[PET-MAD-S 1.6 (machine-learned potential)] ZrCu2Zn (Fm-3m), (110) face, 6.5 Å thick layer: surface energy per unit area = 1.8 J/m²